compound & functional & remark & result \\
\hline
cubic BaO(100) with a trigonal PtSe2(0001) overlayer & r2SCAN+rVV10 & this method failed a lab check: work of separation & work of separation 0.45 J m⁻² \\
Li2CO3(001) (zabuyelite structure) with an Au(001) overlayer & r2SCAN+rVV10 & this method failed a lab check: a work of adhesion's change between two substrates & work of separation 0.43 J m⁻²; work of adhesion (capped at twice the metal surface energy) 0.43 J m⁻²; equilibrium wetting angle θeq 134 deg \\
B-terminated NbB2(0001) (aluminium diboride structure) with an Au(001) overlayer & r2SCAN+rVV10 & - & work of separation 2.51 J m⁻²; work of adhesion (capped at twice the metal surface energy) 2.51 J m⁻²; interface spacing 2.04 Å \\
CaWO4(112) (scheelite structure) with an In(101) overlayer & r2SCAN+rVV10 & this method failed a lab check: a work of adhesion's change between two substrates & work of separation 0.39 J m⁻²; work of adhesion (capped at twice the metal surface energy) 0.39 J m⁻²; equilibrium wetting angle θeq 104 deg \\
Pm-3m YbHg(110) on Fd-3m La2Zr2O7(110) & r2SCAN+rVV10 & this method failed a lab check: work of separation & work of separation 1.03 J m⁻² \\
cubic CdSe(110) with a cubic ZrC(100) overlayer & r2SCAN+rVV10 & this method failed a lab check: work of separation & work of separation 0.59 J m⁻² \\
monoclinic BiO2(111) with a cubic Cs2TeBr6(111) overlayer & r2SCAN+rVV10 & - & work of separation 0.36 J m⁻²; shortest nearest-neighbor distance across the interface 3.06 Å; dipole potential step across the interface -1.01 eV \\
zircon-type CaCrO4(110) with a hexagonal GaN(10-10) overlayer & r2SCAN+rVV10 & - & work of separation 0.75 J m⁻²; shortest nearest-neighbor distance across the interface 1.96 Å; dipole potential step across the interface 0.27 eV \\
CaF2(111) (fluorite structure) with a Pt3Sn(111) overlayer & r2SCAN+rVV10 & this method failed a lab check: a work of adhesion's change between two substrates & work of separation 0.43 J m⁻²; work of adhesion (capped at twice the metal surface energy) 0.43 J m⁻²; equilibrium wetting angle θeq 138 deg \\
triclinic Te3SeO8(001) with a hexagonal GaS(0001) overlayer & r2SCAN+rVV10 & - & work of separation 0.19 J m⁻²; shortest nearest-neighbor distance across the interface 3.21 Å; dipole potential step across the interface 0.01 eV \\
trigonal AgScSe2(10-14) with a tetragonal Hf5Te4(110) overlayer & r2SCAN+rVV10 & this method failed a lab check: work of separation & work of separation 0.91 J m⁻² \\
cubic LaNi2(100) with a tetragonal ZrSiS(001) overlayer & r2SCAN+rVV10 & - & work of separation 1.83 J m⁻²; shortest nearest-neighbor distance across the interface 2.23 Å; interfacial contact potential 1.40 eV \\
orthorhombic AgCu2PS4(010) with an orthorhombic Y3TaO7(110) overlayer & r2SCAN+rVV10 & - & work of separation 1.00 J m⁻²; shortest nearest-neighbor distance across the interface 1.99 Å; dipole potential step across the interface -1.10 eV \\
monoclinic NbAs2(20-1) with a hexagonal TiB2(10-12) overlayer & r2SCAN+rVV10 & - & work of separation 3.18 J m⁻²; shortest nearest-neighbor distance across the interface 2.08 Å; interfacial contact potential -1.63 eV \\
tetragonal TaO2(110) with a hexagonal Mo2GaC(0001) overlayer & r2SCAN+rVV10 & - & work of separation 2.99 J m⁻²; shortest nearest-neighbor distance across the interface 1.97 Å; interfacial contact potential 0.48 eV \\
cubic GaN(110) with an α-V3S(100) overlayer & r2SCAN+rVV10 & this method failed a lab check: work of separation & work of separation 2.86 J m⁻² \\
D88 Ti5Si3(10-10) with a body-centered tetragonal In(110) overlayer & r2SCAN+rVV10 & - & work of separation 2.67 J m⁻²; shortest nearest-neighbor distance across the interface 2.69 Å; interfacial contact potential 0.47 eV \\
rhombohedral KLaO2(0001) with a stannite Cu2CdGeTe4(001) overlayer & r2SCAN+rVV10 & - & work of separation 0.28 J m⁻²; shortest nearest-neighbor distance across the interface 3.46 Å; dipole potential step across the interface 2.54 eV \\
Pm-3m ScF3(110) on P-4m2 InGaP2(100) [zincblende (110)] & r2SCAN+rVV10 & - & work of separation 0.99 J m⁻²; shortest nearest-neighbor distance across the interface 1.98 Å; dipole potential step across the interface 1.44 eV \\
cubic ZnS(110) with a cubic LaAlO3(110) overlayer & r2SCAN+rVV10 & - & work of separation 1.38 J m⁻²; shortest nearest-neighbor distance across the interface 1.99 Å; dipole potential step across the interface -1.49 eV \\
orthorhombic NiFe2O4(100) [spinel (110)] with a cubic CdS(110) overlayer & r2SCAN+rVV10 & - & work of separation 1.22 J m⁻²; shortest nearest-neighbor distance across the interface 2.32 Å; dipole potential step across the interface -0.17 eV \\
trigonal SrMg2As2(0001) with a hexagonal MgTe(10-10) overlayer & r2SCAN+rVV10 & - & work of separation 0.82 J m⁻²; shortest nearest-neighbor distance across the interface 2.66 Å; dipole potential step across the interface 1.16 eV \\
trigonal BaMg2P2(0001) with a rhombohedral SrCN2(01-12) overlayer & r2SCAN+rVV10 & - & work of separation 0.93 J m⁻²; shortest nearest-neighbor distance across the interface 2.12 Å; dipole potential step across the interface -1.33 eV \\
I4/mmm MoSi2(001) on P-3m1 HfSe2(0001) & r2SCAN+rVV10 & this method failed a lab check: work of separation & work of separation 0.61 J m⁻² \\